Calculated properties

Compound  Symmetry  Case  Functional  Remark  Result  experimental value
HZO  Pc, No. 7  oxygen vacancy (VO), on the O site with 2 Hf + 1 Zr neighbours at a mean 2.11 Å, net spin 0 μB at charge +2 and 1 μB at charge +1  DD-r2SCAN  -  ΔQ (+2/+1) 3.46 amu^½ Å; peak atomic displacement for the +2/+1 charge-state pair 0.20 Å  -
Mo(110), with half a layer of O in threefold hollows (2×1)  -  C atom (bonded to 3 H and O; C-O 1.40 Å; one of 2 alike) of intact adsorbed Hf(OMe)4, coverage 0.89 per nm²  r2SCAN ΔSCF on r2SCAN+rVV10 geometries  its lab check passed, but had no case like this; the hole is probably overscreened in this small cell  C 1s core-electron binding energy (CEBE) from EF on a scale anchored to one measured line 286.43 eV  -
clean Au(111) single-crystal surface  -  ordered monolayer of the phosphonic acid C8H19O3P (R-PO(OH)2 → RPO3* + H2, R = octyl), 4.58 molecules per nm², 1 per cell  BEEF-vdW on rev-vdW-DF2 geometries  not checked against measurements; without the herringbone reconstruction  grafting energy per molecule from the vapour onto the ungrafted surface (favourable when negative) 1.32 eV; bare-surface work function Φ0 5.34 eV  -
the gas-phase dissociative electron attachment e⁻ + As(OMe)3 → As(OMe)2 + OCH3⁻  -  -  PBE0-D3(BJ)//ωB97X-D3(BJ)  not checked against measurements  thermodynamic threshold (T = 0 K) 1.74 eV  -
thermal-mode ALD Ru on Ru(0001) (precursor: Ru(CO)5, co-reactant: N2O)  -  doses: 10 Pa for 2 s then 100 Pa for 10 s, with 5 s purges  a mean-field microkinetic model on r2SCAN+rVV10//rev-vdW-DF2 (worse than guessing on published processes)  this model missed its lab check; the model has no sink for the precursor's carbon, so any that stays limits growth  ALD window lower temperature limit, 50–400 °C scan 75 °C  -
amorphous Al2O3 with 7.2 OH per nm²  -  reaction Mo(CO)6 → Mo(CO)5* + CO at a full inhibitor layer of (dimethylamino)dimethyl(octyl)silane (bound by SiMe2(nOct)(NMe2) + H* → SiC10H23* + C2H7N; 2.7 per nm²), less one molecule per cell,, 1.11 nm² cell  rev-vdW-DF2//r2SCAN+rVV10  not checked against measurements; one patch of a glass that a learned potential made; the slab has a lower form  reaction energy from the separated reactants to the adsorbed products 0.77 eV  -
InGaZnO4  P2/m  Li on Zn's site next to a vacancy of O, with its cations ordered, in its lowest form at each charge  DD-r2SCAN  not checked against measurements  relaxation volume for q = -1, EF at the VBM -4.1 Å3; relaxation volume in charge state -1 with the Fermi level at the conduction band minimum -7.7 Å3; formation energy shift per percent of tensile biaxial (001) strain, q = -1, at EF = EV 11 meV/%; strain derivative of the defect formation energy under uniaxial tension along [100], charge state -1, Fermi level at the VBM 22 meV/%  -
a 3-atom Ir cluster on Si(100)-(2×1), with one NH2 and one H on each dimer, and every NH2 on the same side of the row  -  lowest form found, including any reaction with the surface  rev-vdW-DF2  the same calculation in r2SCAN+rVV10 missed its lab check; may include a change of the surface itself; an atom lies within the surface; it reacts with the surface, and a lower structure may well be missing  excess energy per atom relative to the bulk metal 0.99 eV; Eb/n relative to isolated gas-phase atoms (positive = bound) 6.72 eV  -
Zr3Si  P42/n, No. 86  -  RPBE//rev-vdW-DF2  -  formation energy from the elements -0.56 eV/atom  formation enthalpy -52 kcal/mol (single crystal, 298.15 K)
Si-terminated HfSi(210) (lattice constants b < c < a) with adsorbed CH3NH  -  -  rev-vdW-DF2  -  smallest bond length between N of the adsorbate and Si of the surface 1.90 Å; smallest bond length between N of the adsorbate and Hf of the surface 2.28 Å; C–H bond length in the adsorbate 1.10 Å; C–N bond length in the adsorbate 1.48 Å; N–H bond length in the adsorbate 1.03 Å  -
Si2Cl6/W(110), clean surface  -  coverage 0.88 per nm², intact  rev-vdW-DF2  at best metastable, as a reacted form is lower in r2SCAN+rVV10  shortest Cl_ads–W_surf bond distance 2.74 Å  -
TiI4 on α-cristobalite SiO2(101) with 4.9 single silanols per nm²  -  coverage 0.61 per nm², intact  HSE06-D3//r2SCAN+rVV10  the same calculation in r2SCAN+rVV10 missed its lab check  adsorption energy, defined as E(adsorbate/surface) − E(surface) − E(free adsorbate) -0.98 eV  -
wurtzite Al0.75Sc0.25N with In on 4.17% of the cation sites  -  stress-free, one quasi-random Al34Sc12In2N48 cell, uniform polarization reversal through the layered hexagonal structure  r2SCAN+rVV10  this method missed its lab check; real films switch at far lower fields  Ec,int from the path's maximum slope, forward direction 19.6 MV/cm; theoretical intrinsic coercivity from the steepest slope of the polarization-reversal path, backward 18.5 MV/cm  -
gas-phase dissociation GeEt2⁺ → GeEt + C2H5⁺  -  -  ωB97M-V//ωB97X-D3(BJ)  not checked against measurements  D(0 K) 2.96 eV  -
amorphous GaZnO_x (Ga/Zn = 1/5)  -  O atom (bonded to 4 Zn; 3.46 Å from the defect) at an O vacancy holding two H (charge +2; as one H on metal and a hydroxyl; the missing O was bonded to 4 Zn; nearest metals Zn at 2.1 Å, Zn at 2.2 Å, Zn at 2.3 Å, Zn at 2.8 Å and Zn at 3.7 Å)  r2SCAN meta-GGA  such values missed their lab check; a learned potential made the glass  ¹⁷O quadrupole coupling constant (C_Q) 1.81 MHz; asymmetry parameter η of the electric field gradient tensor 0.80  -
H interstitial near the interface of pseudomorphic Al0.25Ga0.75N with GaN(0001)  -  0.1 Å into the Al0.25Ga0.75N from interface 2, the N face, (000-1), of GaN against Al0.25Ga0.75N, bonded to 1 Ga + 1 N at charge +1, bonded to 1 Al + 2 Ga at charge -1  HSE06 hybrid DFT  one site in one model; its depth differs with its charge; this method missed its lab check  ε(+1/-1) − E_VBM, GaN 2.76 eV; E_CBM(GaN) − ε(+1/-1) 0.46 eV; ε(+1/-1) − E_VBM, Al0.25Ga0.75N 2.97 eV; E_CBM(Al0.25Ga0.75N) − ε(+1/-1) 0.75 eV  -
gaseous MnCp(CO)2(N2)  -  -  ωB97M-V//PBE0-D3(BJ)  -  electronic ground-state spin multiplicity 1  -
4H-silicon carbide  -  phosphorus–carbon complex (P_{Si}–C_{i}), 4H polytype, charge -1, on the Si site with 4 C at 1.89 to 1.90 Å, atom: Si with 5 C at 1.84 to 2.08 Å, 2.1 Å from the defect  PBEsol ΔSCF on r2SCAN geometries  such values missed their lab check; the frozen core may make Si's shifts 10 to 20% too large  ΔEB(Si 2p) relative to the same site in the perfect lattice -0.61 eV; Si 2p core-level binding energy shift relative to the average over Si sites in the perfect crystal -0.59 eV  -
aqueous conversion of [La(C2O4)(H2O)7]⁺ (capped square antiprismatic, singlet, ligand bound by 2 carboxyl O) to [La(C2O4)(H2O)6]⁺ (dodecahedral, singlet, ligand bound by 2 carboxyl O)  -  balanced by liquid water; ligand, in any protonation state: oxalate  PBE0-D3(BJ)/SMD//B3LYP-D4 with no outer waters  not checked against measurements  ΔG°(25 °C) -4.6 kJ mol⁻¹  -
interstitial N2 molecule in a-InGaO with In:Ga = 1:2  -  at a site beside a void where it rests at charge 0 as an N2 molecule, with N bonded to no metal, and N bonded to no metal, Fermi level at the conduction band minimum, against N2 gas  HISS  a learned potential made the glass; not checked against measurements; without dispersion; one site in one model; includes a lasting rearrangement of the glass  formation energy in charge state 0 1.68 eV  -
bulk solid TiO2  P42/mnm  etch reaction TiO2(s) + 4 CH3COOH(g) → Ti(CH3COO)4(g) + 2 H2O(g)  HSE06-D3(BJ)//r2SCAN+rVV10  only r2SCAN+rVV10 has a lab check's verdict  energy of the overall reaction per atom removed 0.90 eV  -
coherent epitaxial Pb film on Mo(100)  -  -  rev-vdW-DF2  the same calculation in r2SCAN+rVV10 missed its lab check on wetting  film growth energy per atom for ML 1 with unstrained bulk metal as the reference (negative sign = wetting) -1.09 eV; formation energy per atom of monolayer 2 relative to the unstrained bulk metal 0.07 eV; difference in surface energy between the 1 ML-covered and clean substrate, film atoms referenced to the bulk metal -1.77 J/m²; energy of the substrate-capped first monolayer relative to the uncapped overlayer, per film atom 3.49 eV  -
zirconium silicate  I41/amd, No. 141  oxygen vacancy (VO), in its lowest form at each charge  DD-r2SCAN  not checked against measurements  relaxation volume for q = +2, EF at the VBM 2.3 Å3; relaxation volume in charge state +2 with the Fermi level at the conduction band minimum 10.9 Å3; formation energy shift per percent of tensile biaxial (001) strain, q = +2, at EF = EV -53 meV/%; minimum ∂E_form/∂ε over orientations, uniaxial tension along [100] with lateral relaxation, charge state +2, Fermi level at Ev -112 meV/%; formation energy change per unit tensile strain under [100] uniaxial stress, highest value over orientations, q = +2, EF at the valence band maximum 62 meV/%  -
Lu-substituted wurtzite Al0.67Sc0.33N (16.7% cation-site substitution)  -  stress-free, one quasi-random Al24Sc16Lu8N48 cell  HSE06 hybrid DFT  the same calculation in r2SCAN+rVV10 missed its lab check  k_t² 31.4 %  -